Computed values

r²SCAN run on rhombohedral AgRhO3 [R-3, rhombohedral] finished: field gradient Vzz (Ag) = 2.10 ×10²¹ V/m², field gradient's asymmetry (Ag) = 0.59, field gradient Vzz (Rh) = -4.55 ×10²¹ V/m², field gradient's asymmetry (Rh) = 0.28, field gradient Vzz (O) = -6.83 ×10²¹ V/m², field gradient's asymmetry (O) = 0.17
r²SCAN run on tetragonal Zr2Pd9Sb [P4/mmm, tetragonal] finished: shear modulus = 72.4 GPa, Young's modulus = 191 GPa, Poisson ratio = 0.32, density = 10.9 g/cm³, hydrostatic bulk modulus = 175 GPa, universal anisotropy index = 0.16
r²SCAN run on monoclinic CaAsP [Cc, monoclinic] finished: electrons per atom (filled shells, As 4s) = 1.7, band centre from the valence band top (filled shells, As 4s) = -11.12 eV, electrons per atom (filled shells, As 4p) = 3.8, band centre from the valence band top (filled shells, As 4p) = -3.44 eV, electrons per atom (filled shells, P 3p) = 3.9, band centre from the valence band top (filled shells, P 3p) = -3.32 eV
HSE run on CrTeCl [P3m1] finished: computed least direct gap = 2.06 eV, computed band gap with spin-orbit coupling = 0.73 eV
r2SCAN+rVV10 run on monoclinic PdRh3Te8 [C2/m, monoclinic] finished: electrons per atom (filled shells, Pd 4d) = 9.1, band centre from the Fermi level (filled shells, Pd 4d) = -3.73 eV, electrons per atom (filled shells, Rh 4d) = 8.4, band centre from the Fermi level (filled shells, Rh 4d) = -2.61 eV, electrons per atom (filled shells, Te 5s) = 1.8, band centre from the Fermi level (filled shells, Te 5s) = -11.50 eV
r2SCAN+U run on rhombohedral Li2MnSnCl6 [R3, rhombohedral] finished: nearest neighbours (Li–Cl) = 2.46 Å, nearest neighbours (Mn–Cl) = 2.55 Å, nearest neighbours (Sn–Cl) = 2.81 Å
r²SCAN run on monoclinic Y5ZrP6 [C2/m, monoclinic] finished: interband ε2 (0.5 eV) = 3.1, interband ε2 (0.75 eV) = 0.89, interband ε2 (1 eV) = 0.94, interband ε2 (1.25 eV) = 5.1, interband ε2 (1.5 eV) = 7.0, interband ε2 (2 eV) = 10
r²SCAN run on orthorhombic YAgZn3 [Cmcm, orthorhombic] finished: plasma frequency = 4.91 eV, rms Fermi velocity = 5.58 ×10⁵ m/s, resistivity times mean free path = 12.3 ×10⁻¹⁶ Ω m², lowest plasma frequency = 4.31 eV, highest plasma frequency = 5.32 eV, resistivity times mean free path along best axis = 10.5 ×10⁻¹⁶ Ω m²
r²SCAN run on rhombohedral BaPt2Al [R-3m, rhombohedral] finished: plasma frequency = 4.39 eV, rms Fermi velocity = 6.94 ×10⁵ m/s, resistivity times mean free path = 19.6 ×10⁻¹⁶ Ω m², lowest plasma frequency = 2.82 eV, highest plasma frequency = 4.99 eV, resistivity times mean free path along best axis = 16.4 ×10⁻¹⁶ Ω m²
r2SCAN+rVV10 run on orthorhombic uranyl dihydroxide (UO2(OH)2) [Cmce, orthorhombic] finished: shear modulus = 29.5 GPa, Young's modulus = 77.0 GPa, Poisson ratio = 0.31, density = 6.87 g/cm³, hydrostatic bulk modulus = 64.9 GPa, universal anisotropy index = 3.8 [experiment: density = 6.73 g/cm³ (α)]
r²SCAN run on orthorhombic LaRh2As [Cmcm, orthorhombic] finished: states at the Fermi level = 0.41 per eV per atom
r²SCAN run on tetragonal Ho2FeGa8 [P4/mmm, tetragonal] finished: electrons per atom (filled shells, Ga 4p) = 2.0, band centre from the Fermi level (filled shells, Ga 4p) = -3.55 eV
r2SCAN+U run on K2Cu5(OH)4Cl8·2H2O [Pc] finished: mean field temperature = 37 K, Curie Weiss temperature = -49 K
r2SCAN + spin-orbit coupling run on rhombohedral Cs2B12Br12 [R-3, rhombohedral] finished: valence spin splitting = 0.00 meV, valence spin splitting coefficient α = 0.00 eV Å, conduction spin splitting = 0.00 meV, conduction spin splitting coefficient α = 0.00 eV Å
r2SCAN+rVV10 run on AgHg2AlSe4 [I-42m] finished: electron density of states mass = 0.064 m_e, effective density of conduction states at 300 K = 4.1e+17 per cm³, distance to the next conduction band = 2.81 eV, hole mass = 1.1 m_e, hole density of states mass = 3.8 m_e, effective density of valence states at 300 K = 1.8e+20 per cm³
r²SCAN run on orthorhombic YMgB [Cmcm, orthorhombic] finished: field gradient Vzz (B) = -1.00 ×10²¹ V/m², field gradient's asymmetry (B) = 0.07, quadrupole coupling size (B) = 0.978 MHz, highest NQR line (B) = 0.489 MHz
r²SCAN run on SrZn2Al2 [P4/mmm] finished: volume = 20.4 Å³/atom
r²SCAN run on tetragonal Mg4RhGa [I4/mcm, tetragonal] finished: wavelength (dip in reflectance) = 410 nm, reflectance (dip in reflectance) = 51 %
r2SCAN+rVV10 run on triclinic lutetium orthothiophosphate (LuPS4) [P-1, triclinic] finished: hole mass (at 13° from the normal to the ac plane) = 1.3 m_e, hole mass (at 9° from the normal to the ab plane) = 1.6 m_e, hole mass (at 11° from a) = 2.5 m_e
HSE run on trigonal TlAgCeBr6 [P-31c, trigonal] finished: computed band gap = 1.46 eV
r2SCAN+rVV10 run on clausthalite (lead monoselenide) finished: shear modulus = 30.5 GPa, Young's modulus = 77.1 GPa, Poisson ratio = 0.26, density = 8.21 g/cm³, hydrostatic bulk modulus = 54.4 GPa, universal anisotropy index = 2.2 [experiment: shear modulus = 25.3 GPa (rock salt, ultrasonic sound velocity), Young's modulus = 65.2 GPa (300 K, ultrasonic pulse-echo), Poisson's ratio = 0.28, density = 8.1 g/cm³ (300 K), bulk modulus = 54 GPa (cubic, from single-crystal elastic constants)]
r²SCAN run on rhombohedral LaIr12B6 [R-3m, rhombohedral] finished: nearest neighbours (Ir–B) = 2.21 Å, nearest neighbours (La–Ir) = 3.31 Å
r2SCAN+rVV10 run on C14H13CoNO7 [P-1] finished: bulk over shear modulus = 3.11, longitudinal sound speed = 3.90 km/s, transverse sound speed = 1.85 km/s, mean sound speed = 2.08 km/s, Debye temperature = 298 K, minimum lattice thermal conductivity = 0.98 W/(m K)
r²SCAN run on tetragonal NiPd4 [I4/mmm, tetragonal] finished: interband ε2 (0.5 eV) = 117, interband ε2 (0.75 eV) = 61, interband ε2 (1 eV) = 40, interband ε2 (1.25 eV) = 31, interband ε2 (1.5 eV) = 26, interband ε2 (2 eV) = 17